ordered Hf₀.₅Zr₀.₅O₂ in Pc, monoclinic, Ag_Hf defect, polar orthorhombic phase, Hf and Zr in alternate (001) planes, charge 0, spin 1/2, about C1 symmetry, nucleus: O with 2 Hf at 2.10 to 2.14 Å, 1 Zr at 2.19 Å and 1 O at 2.20 Å, 2.2 Å from the atom with the most spin; PBEsol on HSE06 geometries; Fermi contact hyperfine coupling a_iso of ¹⁷O -33.7 MHz; anisotropic ¹⁷O hyperfine coupling constant b (A∥ = a + 2b) -50.6 MHz; ¹⁷O quadrupolar coupling constant CQ -4.04 MHz; atomic spin population (Voronoi partitioning) 0.325 electrons
baddeleyite-type HfO₂, F_O-Ti_Hf associate, charge -1, spin 1, on the O site with 3 Hf at a mean 2.08 Å, about C1 symmetry, nucleus: O with 2 Hf at 1.98 to 2.06 Å and 1 Ti at 2.13 Å, 2.13 Å from the atom with the most spin; HSE06; Fermi contact hyperfine coupling a_iso of ¹⁷O 1.69 MHz; anisotropic ¹⁷O hyperfine coupling constant b (A∥ = a + 2b) -0.56 MHz; atomic spin population (Voronoi partitioning) 0.021 electrons; l = 0 projected spin population in the atom's PAW sphere -0.001 electrons; atomic p spin population ρp (PAW sphere) -0.004 electrons
O₄SiZr in I4₁/amd, tetragonal, La_Zr-La_Zr associate, charge -1, spin 1/2, about Cs symmetry, nucleus: O with 1 Si at 1.62 Å and 2 La at 2.39 to 2.41 Å, with the most spin; r²SCAN on HSE06 geometries (remark: in a test radical the isotropic part was over 25% off the all-electron value); Fermi contact hyperfine coupling a_iso of ¹⁷O -35.0 MHz; anisotropic ¹⁷O hyperfine coupling constant b (A∥ = a + 2b) -48.5 MHz
theta-Al₂O₃, Si_Al defect, charge 0, spin 1/2, on the Al site with 4 O at a mean 1.77 Å, about C1 symmetry, nucleus: O with 1 Si at 1.75 Å and 3 Al at 1.99 to 2.07 Å, 1.75 Å from the atom with the most spin; PBEsol on HSE06 geometries (remark: this charge is never the stable one); Fermi contact hyperfine coupling a_iso of ¹⁷O -117 MHz; anisotropic ¹⁷O hyperfine coupling constant b (A∥ = a + 2b) -8.62 MHz; ¹⁷O quadrupolar coupling constant CQ -2.91 MHz; atomic spin population (Voronoi partitioning) 0.073 electrons
tetragonal GeO₂, Co_Ge defect, charge 0, spin 1/2, about D2h symmetry, nucleus: O with 3 Ge at 1.86 to 1.91 Å, 3.46 Å from the atom with the most spin, mean of 4 alike; r²SCAN on HSE06 geometries (remark: in a test radical the isotropic part was over 25% off the all-electron value); Fermi contact hyperfine coupling a_iso of ¹⁷O 0.68 MHz; anisotropic ¹⁷O hyperfine coupling constant b (A∥ = a + 2b) 0.39 MHz
hafnon (HfO₄Si), Si_Hf-Si_Hf associate, charge +1, spin 1/2, about C1 symmetry, nucleus: O with 1 Si at 1.63 Å and 2 Hf at 2.12 to 2.28 Å, 2.8 Å from the atom with the most spin; r²SCAN on HSE06 geometries (remark: in a test radical the isotropic part was over 25% off the all-electron value); Fermi contact hyperfine coupling a_iso of ¹⁷O -5.71 MHz; anisotropic ¹⁷O hyperfine coupling constant b (A∥ = a + 2b) -5.32 MHz
cubic O₃Y₂, N_O-Si_Y associate, charge -1, spin 1/2, on the Y site with 6 O at a mean 2.28 Å, about C1 symmetry, nucleus: O with 4 Y at 2.22 to 2.38 Å, 2.38 Å from the atom with the most spin; PBEsol on HSE06 geometries (remark: this charge is never the stable one); Fermi contact hyperfine coupling a_iso of ¹⁷O -16.1 MHz; anisotropic ¹⁷O hyperfine coupling constant b (A∥ = a + 2b) -2.53 MHz; ¹⁷O quadrupolar coupling constant CQ -0.91 MHz; atomic spin population (Voronoi partitioning) 0.054 electrons
monoclinic O₂Zr, Ni_Zr defect, charge -2, spin 1, about C1 symmetry, nucleus: O with 3 Zr at 2.11 to 2.22 Å and 1 Ni at 2.31 Å, 2.31 Å from the atom with the most spin; r²SCAN on HSE06 geometries (remark: in a test radical the isotropic part was over 25% off the all-electron value); Fermi contact hyperfine coupling a_iso of ¹⁷O -12.1 MHz; anisotropic ¹⁷O hyperfine coupling constant b (A∥ = a + 2b) -2.74 MHz
alpha-quartz O₂Si, Al_Si-Sn_Si associate, charge +1, spin 1, about C1 symmetry, nucleus: O with 1 Si at 1.60 Å and 1 Al at 1.67 Å, 2.74 Å from the atom with the most spin; PBEsol on HSE06 geometries (remark: HSE06, which gave the structure, may spread the hole too far); Fermi contact hyperfine coupling a_iso of ¹⁷O -2.37 MHz; anisotropic ¹⁷O hyperfine coupling constant b (A∥ = a + 2b) -9.22 MHz; ¹⁷O quadrupolar coupling constant CQ -2.36 MHz; atomic spin population (Voronoi partitioning) 0.167 electrons
MgO in Fm-3m, Ga on Mg's site next to Li on Mg's site, charge -1, spin 1/2, about C2v symmetry, nucleus: O with 5 Mg at 2.05 to 2.12 Å and 1 Ga at 2.18 Å, 2.18 Å from the atom with the most spin, mean of 2 alike; r²SCAN on HSE06 geometries (remark: this charge is never the stable one; in a test radical the isotropic part was over 25% off the all-electron value); Fermi contact hyperfine coupling a_iso of ¹⁷O -121 MHz; anisotropic ¹⁷O hyperfine coupling constant b (A∥ = a + 2b) -10.4 MHz
4H-CSi in P6₃mc, hexagonal, Ge_Si-O_C associate, 4H polytype, charge +1, spin 1/2, on the hexagonal site of C and the quasi-cubic site of Si, about Cs symmetry, nucleus: O with 3 Si at 1.83 to 1.85 Å, part of the defect, 2.56 Å from the atom with the most spin; DD-PBE0 on HSE06 geometries; Fermi contact hyperfine coupling a_iso of ¹⁷O -190 MHz; anisotropic ¹⁷O hyperfine coupling constant b (A∥ = a + 2b) -11.7 MHz; ¹⁷O quadrupolar coupling constant CQ 6.21 MHz; atomic spin population (Voronoi partitioning) 0.119 electrons
beta-Ga₂O₃ in C2/m, monoclinic, Ca_Ga-Hf_Ga associate, charge +1, spin 1/2, on the Ga site with 6 O at a mean 2.00 Å and the Ga site with 6 O at a mean 2.00 Å, about C1 symmetry, nucleus: O with 3 Ga at 1.84 to 1.97 Å, 2.77 Å from the atom with the most spin; HSE06; Fermi contact hyperfine coupling a_iso of ¹⁷O -14.4 MHz; anisotropic ¹⁷O hyperfine coupling constant b (A∥ = a + 2b) -11.8 MHz; ¹⁷O quadrupolar coupling constant CQ 4.17 MHz; EFG asymmetry (Vxx − Vyy)/Vzz 0.49; atomic spin population (Voronoi partitioning) 0.066 electrons; l = 0 projected spin population in the atom's PAW sphere 0.002 electrons
hexagonal La2O3 in P-3m1, N on O's site next to Si on La's site, charge +1, spin 1/2, on the O site with 6 La at a mean 2.73 Å, about Cs symmetry, nucleus: O with 1 Si at 1.65 Å and 3 La at 2.67 to 2.82 Å, 3.15 Å from the atom with the most spin, mean of 2 alike; DD-PBE0 on HSE06 geometries (remark: this charge is never the stable one); Fermi contact hyperfine coupling a_iso of ¹⁷O -4.56 MHz; anisotropic ¹⁷O hyperfine coupling constant b (A∥ = a + 2b) -2.54 MHz; ¹⁷O quadrupolar coupling constant CQ -3.13 MHz; atomic spin population (Voronoi partitioning) 0.016 electrons
wurtzite OZn in P6₃mc, hexagonal, Cu_Zn-Mg_Zn associate, charge 0, spin 1/2, about C1 symmetry, nucleus: O with 1 Cu at 1.89 Å and 3 Zn at 1.99 Å, 1.89 Å from the atom with the most spin; PBEsol on HSE06 geometries; Fermi contact hyperfine coupling a_iso of ¹⁷O -29.1 MHz; anisotropic ¹⁷O hyperfine coupling constant b (A∥ = a + 2b) -22.6 MHz; ¹⁷O quadrupolar coupling constant CQ -2.48 MHz; atomic spin population (Voronoi partitioning) 0.139 electrons
rutile O₂Sn, C_O defect, charge +3, spin 1/2, about C1 symmetry, nucleus: O with 1 C at 1.38 Å and 2 Sn at 2.25 to 2.29 Å, 1.38 Å from the atom with the most spin; HSE06 (remark: this charge is never the stable one; a lower, rearranged state exists); Fermi contact hyperfine coupling a_iso of ¹⁷O -4.03 MHz; anisotropic ¹⁷O hyperfine coupling constant b (A∥ = a + 2b) -8.42 MHz; ¹⁷O quadrupolar coupling constant CQ -7.78 MHz; EFG asymmetry (Vxx − Vyy)/Vzz 0.23; atomic spin population (Voronoi partitioning) 0.048 electrons; l = 0 projected spin population in the atom's PAW sphere 0.001 electrons
rutile TiO2 in P42/mnm, Cr on Ti's site, charge 0, spin 1, about C2 symmetry, nucleus: O with 2 Ti at 1.93 to 1.96 Å and 1 Cr at 1.94 Å, 1.94 Å from the atom with the most spin, mean of 2 alike; r²SCAN on HSE06 geometries (remark: in a test radical the isotropic part was over 25% off the all-electron value); Fermi contact hyperfine coupling a_iso of ¹⁷O 0.45 MHz; anisotropic ¹⁷O hyperfine coupling constant b (A∥ = a + 2b) 1.41 MHz